Calculated properties

Formula  Symmetry  Case  Method  Result
B4N2AsP  Pm  at p = 3 GPa  GFN1-xTB (tight binding)  lowest optical phonon at the zone centre (negative if imaginary) 171.7 cm⁻¹
Sn4Ge7Pb  P3m1  -  DFT (PBEsol)  lowest optical phonon at the zone centre (negative if imaginary) 23.36 cm⁻¹
antifluorite potassium monoxide  -  -  DFT (r2SCAN)  lowest optical phonon at the zone centre (negative if imaginary) 156.1 cm⁻¹; mean lattice thermal conductivity at 300 K 3.920 W/(m K); mean lattice thermal conductivity at 300 K with a single isotope of each element 3.935 W/(m K)
LiGaS2 (lithium gallium sulfide)  I-42d  -  DFT (PBEsol)  lowest optical phonon at the zone centre (negative if imaginary) 108.8 cm⁻¹; mean electronic relative permittivity 5.040; long-wavelength refractive index (mean over directions) 2.245; birefringence (extraordinary less ordinary index) 0.072